Calculated properties

Al3 Hf1 Ni4 (space group P4/mmm) was studied in MS0, where its density of electronic states g(E) within roughly 0.4 eV on either side of the Fermi level equals 0.512 states/eV per atom.

Sb substituting for Sn in Zr3Ti3Sn2Si (space group P-62m) (16.7% Sb) was studied in DFT-PBEsol, where its density of electronic states g(E) within roughly 0.4 eV on either side of the Fermi level equals 0.609 states/eV per atom.

Within hybrid DFT (HSE06), a Zn(Zr)× center in Zn3 Zr1 (space group P6₃/mmc) (calculated in a cell of 24 atoms) is found to have a density of electronic states g(E) within roughly 0.4 eV on either side of the Fermi level of 0.367 states/eV per atom.

Within GFN1-xTB (tight binding), GeSi11C2 (space group R3m) is found to have a density of electronic states g(E) within roughly 0.4 eV on either side of the Fermi level of 0.125 states/eV per atom.

A Vac(Pd)× center in Ba8 P1 Pd3 (space group R3̄m) (calculated in a cell of 24 atoms) was studied in DFT (r2SCAN), where its density of electronic states g(E) within roughly 0.4 eV on either side of the Fermi level equals 0.836 states/eV per atom.

Au5 Ga2 Sn2 (space group P1̄) was studied in r²SCAN+SOC, where its density of electronic states g(E) within roughly 0.4 eV on either side of the Fermi level equals 0.324 states/eV per atom.

C2 N2 Nb1 Ti3 (space group R3m) was studied in BEEF-vdW, where its density of electronic states g(E) within roughly 0.4 eV on either side of the Fermi level equals 0.386 states/eV per atom.

PdAu5InSb (space group Amm2) was studied in MS1, where its density of electronic states g(E) within roughly 0.4 eV on either side of the Fermi level equals 0.324 states/eV per atom and its mixing energy relative to Pd₆InSb and Au₆InSb in the P6̄m2 structure equals -16.95 meV per atom.